| formula | space group | case | functional | result | expt. |
|---|---|---|---|---|---|
| LaGeB | I41md | - | PBEsol | crystallographic density Dx 6.87 g/cm3; DOS(EF) 0.15 per eV per atom | - |
| ThSnO₃ | P4/nmm | - | HSE06 | calculated direct band gap 3.04 eV | - |
| LaPtAl₄Ge₂ | R3̄m | - | r²SCAN+rVV10, from the Fermi surface | ⟨ωp⟩ 3.45 eV | - |
| KCdPS₄ | I4̄ | - | r²SCAN+rVV10 | hole effective mass in the heaviest direction 1.05 m₀; splitting between the top two valence bands at the VBM 0.40 eV; smallest vertical energy difference between the electron band and the next band near the CB edge 1.11 eV; minimum VB1–VB2 splitting over states near the VBM 0.34 eV | - |
| Gd₃B₂N₄ | Immm | - | PBEsol | direction-averaged CLTE (PBEsol, full QHA, T = 300 K) 8.5 10⁻⁶/K; degree of cancellation of the positive part of the thermal expansion by negative-γ phonon modes at 300 K with the PBEsol functional 0.0 % | - |
| LiTaMoO₆ | P2₁/c | gap: G0W0, wavelength: 285, thickness: 500 | r²SCAN with independent particles and G0W0's gap | polarization anisotropy of the absorption onset 0.13 eV; absorption coefficient at 285 nm 25.73 per μm; photovoltaic efficiency limit for an absorber thickness of 500 nm 0.2 %; ion-clamped dielectric constant within the independent-particle approximation (IPA) 5.50; Abbe number 16.8 | - |
| Ti2CF2 | P-3m1 | - | r²SCAN+rVV10 | volume per atom 11.1 A^3/atom | - |
| BaS2O7 | C2 | - | r2SCAN | net spin moment 0.00 μB per atom | - |
| BaB4O7 | P2/c | - | r2SCAN | crystallographic density Dx 3.22 g/cm3; atomisation energy per atom 6.62 eV/atom | BaB4O7 (monoclinic, P21/c): density = 3.57 g/cm³ (single crystal) |
| TiTa₂Re | Fm3̄m | - | r2SCAN | crystallographic density Dx 14.87 g/cm3; atomisation energy per atom 7.29 eV/atom; DOS(EF) 0.66 per eV per atom | - |
| Zr₂Nb₆C₇ | P4₃32 | - | r2SCAN | crystallographic density Dx 7.28 g/cm3; decomposition energy ΔEd (compound minus competing phases) 2 meV/atom; atomisation energy per atom 7.68 eV/atom; DOS(EF) 0.26 per eV per atom | - |
| RbHgBr₃ | Pnma | - | r²SCAN+rVV10 | crystallographic density Dx 5.26 g/cm3; decomposition energy ΔEd (compound minus competing phases) 16 meV/atom; atomisation energy per atom 2.34 eV/atom | - |
| ZrCuSiAs | P4/nmm | - | r2SCAN | crystallographic density Dx 6.62 g/cm3; decomposition energy ΔEd (compound minus competing phases) 14 meV/atom; atomisation energy per atom 4.96 eV/atom; DOS(EF) 0.15 per eV per atom | - |
| CaMoB₄ | Cmmm | - | r2SCAN | volume per atom 10.6 A^3/atom | - |
| TlInBr2 | Pmma | - | a fit to the RPA's screening (on r²SCAN's bands) | screening wave vector 1.13 Å⁻¹ | - |
| Li3Ge4Br11 | P-1 | - | r²SCAN+rVV10 | formation energy per atom -0.93 eV/atom | - |